PET-MAD-S 1.6 (machine-learned potential) predicts that a free-standing 2D crystal of boron nitride (No. 187) (1 layer thick) (remark: doubtful: it includes the strain energy of another functional's geometry) has a ΔE_f of -1.40 eV per atom.

PBE predicts that Ga3AlAs2Bi2(010) (No. 8) (8.6-Å-thick slab) has an E_surf of 0.38 J/m².

revPBE+D3(BJ) gives a Vac_Te^0 center (site 3 of 5) in BiSb3SeTe5 (No. 8) (30-atom host supercell, chemical potentials taken from the elemental phases) (remark: doubtful: it includes the strain energy of another functional's geometry) a ΔE_f of 1.82 eV.

revPBE+D3(BJ) predicts that an Al_In center in InGa2N3 (No. 36) (substituted fraction x = 1/4) (remark: doubtful: it includes the strain energy of another functional's geometry) has a substitution energy E_sub of -2.80 eV.

PBE predicts that a Ta_Sc center in rock-salt scandium nitride (No. 225) (substituted fraction x = 1/16) has a substitution energy E_sub of 0.49 eV.

PBE+D3(BJ) predicts that a free-standing 2D crystal of Hf2SSe2Te (No. 6) (2-layer slab) (remark: doubtful) has an electron work function of 4.87 eV.

HSE06@PBE gives a free-standing 2D crystal of In4TeSeS2 (No. 6) (1 layer thick) a calculated E_g of 2.05 eV.

PBE0 predicts that Cu4IBr3 (P-43m) (remark: doubtful: it includes the strain energy of another functional's geometry) has a mixing energy relative to CuI and CuBr in the F-43m structure of 3.885 meV per atom.

r2SCAN predicts that a Sn_Al center in Pt3Al (No. 140) (substituted fraction x = 1/8) (remark: doubtful: the average over energy may be far from the value at the Fermi level itself, and can even change the other way) has a density of states within about 0.4 eV of the Fermi energy of 0.497 states/eV per atom.

r2SCAN+D3(BJ)-ATM gives a Vac_Mo^0 center in W3MoS7Se (No. 156) (periodic cell with 48 atoms) (remark: doubtful: the moment doesn't fit the electron count, so bands are partly filled on this k-mesh) a calculated HOMO-LUMO energy gap ΔE_HL of 0.000 eV.

HSE06+D3(BJ)-ATM gives SnGe2N4 (No. 11) (remark: doubtful: it includes the strain energy of another functional's geometry) a mixing energy relative to Ge3N4 and Sn3N4 in the P63/m structure of 36.56 meV per atom.

PBE+D3(BJ) predicts that a sheet of HfZrSe6 (Pm) (2 layers) has a cleavage energy E_cl of 0.45 J/m².